Calculated properties

Formula; Space group; Case; Functional; Result
ZrNbZn6; P4/mmm; neutral Zr vacancy, 32-atom cell; vdW-DF; density of states within about 0.4 eV of the Fermi level 0.601 states/eV per atom
Sr₂N₂I; P1̄; substitutional La on the Sr site, 1 in 12; BEEF-vdW; density of states within about 0.4 eV of the Fermi level 0.392 states/eV per atom
Ta₅WTiC₇; R3m; substitutional Nb on the Ta site (site 5 of 5), 20% Nb; SCAN+rVV10; density of states within about 0.4 eV of the Fermi level 0.322 states/eV per atom
Ta₃Nb₂TiC₆; P1; -; r2SCAN+SOC; density of states within about 0.4 eV of the Fermi level 0.318 states/eV per atom
Ag₂Zn₇; P3̄1m; -; GGA-PBEsol; density of states within about 0.4 eV of the Fermi level 0.291 states/eV per atom
VNi7; Fm-3m; neutral V-on-Ni antisite (next to 12 Ni), 32-atom cell; SOGGA; "density of states within about 0.4 eV of the Fermi level 1.256 states/eV per atom; spin polarisation near the Fermi level -9.39 %; net spin moment of the cell 2.394 μB; largest spin moment on one atom 0.384 μB"
CaRuGa2; R-3m; Ir substituting for Ru, 1 in 8; GAM; density of states within about 0.4 eV of the Fermi level 0.514 states/eV per atom
Ta₃NbMo₄; P4/mmm; -; GGA-PBEsol; density of states within about 0.4 eV of the Fermi level 0.683 states/eV per atom
La₂Ir₄AsP₃; P4̄m2; substitutional Si on the As site, 1 in 4; HSE; density of states within about 0.4 eV of the Fermi level 0.298 states/eV per atom
HfZr₂Ti₃Sn₃; Amm2; -; WC; density of states within about 0.4 eV of the Fermi level 0.780 states/eV per atom
La₂Pt₄AlGe₃; P4̄m2; substitutional Y on the La site, 1 in 8; r2SCAN+SOC; density of states within about 0.4 eV of the Fermi level 0.507 states/eV per atom
TiNb₄C₄; I4/m; substitutional O on the C site, 1 in 16; r²SCAN; density of states within about 0.4 eV of the Fermi level 0.417 states/eV per atom